First-principles data

| compound | case | functional | remark | log10 of the probability of reaction per impinging gas molecule at 300 °C, provided the layer does not block it |
|---|---|---|---|---|
| reaction chd* → cyclo[CH2CHCHCHCHCH]* + H* on Ru(0001) precovered with 1.3 PhEt per nm² | 1.59 nm² cell, PhEt: ethylbenzene, chd: 1,3-cyclohexadiene | harmonic transition-state theory on r²SCAN+rVV10//rev-vdW-DF2 | the same calculation in rev-vdW-DF2 missed its lab check on clean surfaces' barriers; any barrier to entering the layer is left out; may be too fast, as any rise to the separated fragments isn't counted | 0.0 |
| MoF6(ads) → MoF5(ads) + F(ads) on Mo(110) at an O precoverage of 10.7 nm⁻² | A = 1.12 nm² | harmonic transition-state theory on r²SCAN+rVV10//rev-vdW-DF2 | the same calculation in rev-vdW-DF2 missed its lab check on clean surfaces' barriers; the layer has a lower arrangement that the search missed; the layer rearranges into a higher form than its reference, and a lower one may exist; any barrier to entering the layer is left out | 0.0 |